the aqueous cleavage of the Ta-O bond of TaO(OH)2-OTaO(OH)2 (a cluster model of Ta2O5) by HF, 3 further explicit waters, etchant at 1 mol/L, a path on which the metal first binds the new group / LC-ωPBE-D3(BJ)/SMD//B3LYP-D4 (remark: this method missed its lab check; includes the metal's uptake of water; the metal may hold too few waters; forms with a further bridge, which can be much lower, were left out) / Gibbs energy of the reactant complex relative to the separated reactants (25 °C) -77.4 kJ/mol / Gibbs energy of the first transition state relative to the separated reactants (Ta-F forms, 25 °C) -53.5 kJ/mol / Gibbs energy of the second transition state relative to the separated reactants (H transfer, 25 °C) -60.7 kJ/mol / Gibbs energy of the third transition state relative to the separated reactants (Ta-O breaks and H transfer, 25 °C) -70.2 kJ/mol
aqueous Al(OH)2(H2O)-AsH2 + HBr reaction (Al–As cleavage, AlAs cluster model), direct reaction with 1 M pre-associated etchant without forming an adduct, 3 extra explicit solvent waters / PBE0-D3(BJ)/SMD//B3LYP-D4 (remark: this method missed its lab check; includes the metal's uptake of water; the metal may hold too few waters) / Gibbs energy of the reactant complex relative to the separated reactants (25 °C) -22.8 kJ/mol / Gibbs energy of the first transition state relative to the separated reactants (H transfer, 25 °C) 11.3 kJ/mol / Gibbs energy of the intermediate relative to the separated reactants (with the bond whole and no new group other than water on the metal, 25 °C) -61.5 kJ/mol / Gibbs energy of the second transition state relative to the separated reactants (Al-Br forms and Al-As breaks, 25 °C) -27.1 kJ/mol / Gibbs energy of the product complex relative to the separated reactants (25 °C) -76.9 kJ/mol
gaseous SiH2(OtBu), name: (tert-butoxo)dihydridosilicon / G0W0@ωB97X-D3(BJ)//ωB97X-D3(BJ) (remark: not checked against measurements) / binding energy of occupied level 7 (counted from the highest, with levels of like energy grouped) 13.1 eV / binding energy of occupied level 8 (counted from the highest, with levels of like energy grouped) 13.4 eV / binding energy of occupied level 9 (counted from the highest, with levels of like energy grouped) 13.6 eV / binding energy of occupied level 10 (counted from the highest, with levels of like energy grouped) 14.4 eV / binding energy of occupied level 11 (counted from the highest, with levels of like energy grouped) 15.4 eV / binding energy of occupied level 12 (counted from the highest, with levels of like energy grouped) 15.6 eV
Si(001)-2×1 with all other surface sites capped by H, band of the Si-Ge stretch of GeH3 bonded to Si (mixed with the motion of the slab's own bonds; one mode per cell) at the reacting site after the step Ge2H6(g) → GeH3* + GeH3* (at the two atoms of one dimer (bare Si and bare Sn)), 2.4 nm² supercell / PBEsol (remark: the product may have lower forms) / mean length of the stretching bonds 2.382 Å
reaction Hf(N(CH3)2)(NH3)(Cp)* → Hf(NH3)(Cp)* + N(CH3)2* on Hf/N-terminated HfN(100) / optB88-vdW//rev-vdW-DF2 (remark: this method puts whole depositions too far uphill) / reaction energy (each species adsorbed separately) 0.48 eV
α-Al2O3 (space group #167), O(i)-Ga(Al), charge -1, spin 1/2, about C1 symmetry, nucleus: Al with 7 O at 1.86 to 2.15 Å, 1.98 Å from the atom with the most spin, mean of 2 alike / r²SCAN on HSE06 geometries (remark: this charge is never the stable one) / quadrupole coupling eQVzz/h of ²⁷Al 2.14 MHz / net spin on the atom (in its Voronoi cell) -0.007 electrons
CH3CH2OH adsorbed on Ir(111) precovered with 1.9 (EtCp) per nm², 1.61 nm² cell / r²SCAN+rVV10//rev-vdW-DF2 (remark: the same calculation in rev-vdW-DF2 missed its lab check on clean surfaces; the clean surface's cell may differ in width; it binds differently on the clean surface) / change in adsorption energy from the clean surface (positive if weaker) 0.25 eV
MgAl2O4 spinel (space group #227), Ag(Mg) / HSE06 / highest stable charge 2 e / lowest stable charge -1 e
cubic Mo3Al (space group #223), self-supporting film (orientation (100), thickness 1.18 nm), 9-layer slab, Al/Mo-terminated on both sides / RPBE on rescaled r²SCAN geometries / density of states at the Fermi level 0.779 states/(eV atom)
a (001) superlattice of rock-salt MgO and ZnO, 3 and 1 cation planes in turn, stress-free, space group P4/mmm / DD-PBE0 on r²SCAN+rVV10 geometries (remark: not checked against measurements) / calculated band gap 5.6 eV
amorphous form of Ga2O3, O atom (bonded to 3 Ga; 3.66 Å from the defect) at interstitial H (charge -1; as H on metal; nearest metals Ga at 1.5 Å, Ga at 2.2 Å, Ga at 2.7 Å, Ga at 2.8 Å and Ga at 2.9 Å) / r²SCAN (remark: not checked against measurements; a learned potential made the glass; usually not the lowest form at this charge; without the cell's charged background, about 0.2 eV higher per unit of positive charge; with the core hole its sign may differ) / initial-state O 1s binding-energy shift (relative to its element's mean in the defect-free film) -0.07 eV / initial-state O 1s binding-energy shift (relative to the same atom without the defect) -0.20 eV
Mg substituting for Ti at the coincidence interface of C54 TiSi2(001) with Si-terminated 3C-SiC(111), most stable site, solute coverage 1 atom/0.59 nm², coincidence of 3:7 surface cells, twist angle 10.7°, in-plane strain in SiC of 1.6% and 1%, axes ordered a < b < c / r²SCAN (remark: an idealized interface, with no sites tried inside the SiC) / shortest Mg-Si distance from the solute 2.62 Å / shortest Mg-Ti distance from the solute 2.94 Å / shortest Mg-C distance from the solute 3.34 Å / Bader charge of the Mg solute 1.60 e / Voronoi volume of the Mg solute 15.5 Å³